Computed values

- Y₄Ti₃O₁₂ in P1: r²SCAN r2SCAN phonon thermal conductivity in the a direction at room temperature from Boltzmann transport theory 4.57 W/(m·K), κ_L along b at room temperature (r2SCAN, phonon BTE) 4.27 W/(m·K), r2SCAN BTE lattice thermal conductivity along c at room temperature 3.90 W/(m·K), Λ_50 at room temperature (phonon BTE, r2SCAN) 40.4 nm, Tr(κ_L)/3 of the isotopically pure material at room temperature (BTE, r2SCAN functional) 4.37 W/(m·K), four-phonon scattering rate of heat-carrying phonons normalized to their total rate at room temperature (Boltzmann equation, r2SCAN functional) 4.2 %
- BaSrMgP2 in Cmc21: r2SCAN+rVV10 r2SCAN phonon thermal conductivity in the a direction at room temperature from Boltzmann transport theory 3.92 W/(m·K), κ_L along b at room temperature (r2SCAN, phonon BTE) 1.67 W/(m·K), r2SCAN BTE lattice thermal conductivity along c at room temperature 2.91 W/(m·K), Λ_50 at room temperature (phonon BTE, r2SCAN) 34.8 nm, Tr(κ_L)/3 of the isotopically pure material at room temperature (BTE, r2SCAN functional) 2.86 W/(m·K), four-phonon scattering rate of heat-carrying phonons normalized to their total rate at room temperature (Boltzmann equation, r2SCAN functional) 4.7 %